Simulation summary

Al3NP2 in Imm2, at 15 GPa; r2SCAN; lowest zone-center optical phonon frequency (negative if imaginary): 136.3 1/cm
Au<sub>2</sub>Ga<sub>2</sub>LaSr in #164; r2SCAN; lowest zone-center optical phonon frequency (negative if imaginary): 56.01 1/cm
ZnTlF6 in P-1, on the lattice of HgTlF6; r2SCAN+D3(BJ); lowest zone-center optical phonon frequency (negative if imaginary): 75.04 1/cm
ordered Mg<sub>0.4</sub>Zn<sub>0.6</sub>Te in #160; PBEsol; lowest zone-center optical phonon frequency (negative if imaginary): 25.26 1/cm; mean electronic dielectric constant ε<sub>∞</sub>: 7.506; orientationally averaged refractive index in the long-wavelength limit: 2.740
Lu<sub>2</sub>O<sub>6</sub>W in #121; HSE06; lowest zone-center optical phonon frequency (negative if imaginary): 69.18 1/cm
Ga3Al2As4Sb in R3m; GFN1-xTB (tight binding); lowest zone-center optical phonon frequency (negative if imaginary): 22.64 1/cm
HO<sub>3</sub>ScSr<sub>2</sub> in #107; MACE-MPA-0 (machine-learned potential); lowest zone-center optical phonon frequency (negative if imaginary): 47.35 1/cm
Ta3V2 in I4/mmm; HSEsol; lowest zone-center optical phonon frequency (negative if imaginary): 52.89 1/cm
GeMoP in #129; PBEsol; lowest zone-center optical phonon frequency (negative if imaginary): 128.9 1/cm
cassiterite (O<sub>2</sub>Sn), +2.4% [001]/[110] shear strain; PET-MAD-S 1.6+D3(BJ) (machine-learned potential); lowest zone-center optical phonon frequency (negative if imaginary): 107.4 1/cm
AgAuNi<sub>2</sub> in #10; EAM (force field); lowest zone-center optical phonon frequency (negative if imaginary): 45.87 1/cm
BaNb<sub>2</sub>O<sub>6</sub> in #12, under uniaxial strain of -1.6% in the [001] direction; r2SCAN; lowest zone-center optical phonon frequency (negative if imaginary): 81.36 1/cm